DFT-PBEsol predicts that Ag4SrPbO4 (#5) has a bulk modulus K of 44 GPa. DFT-HSE06 gives ordered W0.5Mo0.5Rh (#47) a bulk modulus K of 319 GPa. DFT-HSE06 gives MgHgZn2Te3Se (Cm) a bulk modulus K of 45 GPa. MACE-MPA-0 (machine-learned potential) gives NaYSSe (#160) a bulk modulus K of 38 GPa. DFT-PBEsol gives KAuS (#63) a bulk modulus K of 16 GPa. DFT-PBEsol gives SrCa2LaIr (#123) a bulk modulus K of 37 GPa. SOGGA gives Cs3NaTe (#221) a bulk modulus K of 7 GPa. PET-OMat-S (machine-learned potential) predicts that GaAl2BAs4 (Pmm2) has a bulk modulus K of 74 GPa. PET-OMat-S+D3(BJ) (machine-learned potential) gives Mo3SSe4Te (#8) a bulk modulus K of 52 GPa. HSEsol predicts that AgCuAl2 (#119) has a bulk modulus K of 108 GPa. DFT-PBEsol predicts that ordered InAs0.75P0.25 (#221) has a bulk modulus K of 73 GPa. PET-OMat-S (machine-learned potential) predicts that BaSrBiAsO6 (#146) has a bulk modulus K of 123 GPa. EAM (force field) predicts that PdNi5 (#65) has a bulk modulus K of 168 GPa. DFT-PBEsol gives Ni3CuPt2 (#12) a bulk modulus K of 232 GPa. DFT-r2SCAN gives MgSnCl6 (#148) a bulk modulus K of 29 GPa. PET-OMat-S (machine-learned potential) predicts that Ca2CdBi2 (Cmc21) has a bulk modulus K of 29 GPa. DFT-PBEsol predicts that CoAg2Cu (P4/mmm) has a bulk modulus K of 148 GPa. rVV10 gives TaNbSSe3 (#156) a bulk modulus K of 48 GPa. DFT-PBEsol gives Sr3Al (#123) a bulk modulus K of 18 GPa. SevenNet-l3i5 (machine-learned potential) predicts that Ag4SiGeSe5S (#8) has a bulk modulus K of 43 GPa. DFT-PBEsol gives HfZrRu2P2 (P-4m2) a bulk modulus K of 176 GPa. DFT-PBEsol gives CaNi4AsP2 (#123) a bulk modulus K of 145 GPa. DFT-PBEsol predicts that SrAgSi3 (#107) has a bulk modulus K of 81 GPa. MACE-MPA-0 (machine-learned potential) gives CdMgZn3STe4 (#8) a bulk modulus K of 44 GPa. PET-OMAD-S+D3(BJ) (machine-learned potential) gives LiBa2AgP2 (#187) a bulk modulus K of 53 GPa. DFT-PBEsol gives BaSr2Sb2 (#164) (remark: doubtful: it relaxed to a cell whose proportions differ from the given one's by over 8%) a bulk modulus K of 29 GPa. DFT-PBEsol predicts that K3LaTb2S6 (C2/m) has a bulk modulus K of 43 GPa. PET-OMat-S (machine-learned potential) gives La2Ir3Ga (#166) a bulk modulus K of 141 GPa. DFT-HSE06 predicts that HfTiCu (P4/nmm) has a bulk modulus K of 124 GPa. PET-OMAD-S (machine-learned potential) predicts that Nb2AuC (#160) has a bulk modulus K of 188 GPa. DFT-PBEsol gives Ca2SiF8 (#12) a bulk modulus K of 72 GPa. MACE-MPA-0 (machine-learned potential) predicts that Mo3Al2GaSb3 (Fmm2) has a bulk modulus K of 156 GPa.